crystal & system & theory & remark & mean length of the S atom's bonds to the host (in the fourth atomic layer) [Å] \\
\hline
4H-SiC(11-20) with hydrogen surface termination & neutral S atom on C's site, in-plane supercell area of 1.07 nm² & r²SCAN+rVV10 & includes a rearrangement of the surface & 2.24 \\